Simulation summary

Q: What does rSCAN give for yttrium oxide (Y₂O₃) (space group Pbcn)?
A: The calculated lowest direct bandgap is 4.859 eV.
Measurements on Y2O3 (Ia-3) find a band gap of 5.6 eV (approximate).

Task: estimate the GGA-PBE result for the (100) surface of B27 titanium monosilicide (16.3 Å film).
Answer: average distance from each atom to its closest neighbor 2.473 Å, z_max − z_min of the slab's atomic positions 14.68 Å and shortest interatomic distance 2.382 Å

Task: estimate the GGA-PBE result for Ge(Nb) (q = 0) in niobium digermanide (NbGe₂) (space group P3₂12) (27-atom cell) (remark: doubtful: the average over energy may be far from the value at the Fermi level itself, and can even change the other way).
Answer: DOS near EF (about ±0.4 eV) 0.376 states/eV per atom

Task: estimate the GGA-PBE result for a neutral Se vacancy in Se (space group P3121) (under -1% of biaxial strain in the (0001) plane, 27-atom cell, from the pure elements) (remark: doubtful: it includes the strain energy of another functional's geometry).
Answer: ΔEf 0.9 eV

Q: What does GGA-PBEsol give for Sn₃CSi₁₂ (space group P3m1)?
A: The heat of formation is 0.2 eV atom⁻¹.

Q: What does SCAN give for S(Br) in RbSn₂AsBr₂ (space group P6̄m2) (1 in 8) (remark: doubtful: it includes the strain energy of another functional's geometry)?
A: The substitution energy E_sub is 0.9 eV.

Q: What does WC give for the (110) surface of ZrPtGe (space group F-43m) (6.5 Å film) (remark: doubtful: it includes the strain energy of another functional's geometry)?
A: The γ_surf is 2.2 J/m2.

Q: What does GGA-PBEsol give for Hᵢ (q = 0) in LuFe₂ (space group Fd3̄m) (24-atom cell)?
A: The maximum host-atom displacement is 0.091 Å.

Task: estimate the PBE+D3(BJ) result for the (112̄0) surface of Si₂CGe (space group R3m) (5.3 Å film).
Answer: E_vac − EF 4.9 eV

Task: estimate the WC result for Ga₂NP (space group R3m) (remark: doubtful).
Answer: DOS near EF (about ±0.4 eV) 0.065 states/eV per atom

Q: What does LDA give for Cd(Al) in scandium aluminate (ScAlO₃) (space group R3c) (1 in 8)?
A: The total magnetization of the cell is 1 μB and the maximum spin magnetic moment on a single atom is 0.103 μB.

Task: estimate the r²SCAN+D3(BJ) result for V(H) (q = 0) in Mg₃NH₃ (space group Pm3̄m) (56-atom cell) (remark: doubtful).
Answer: total magnetization of the cell 1 μB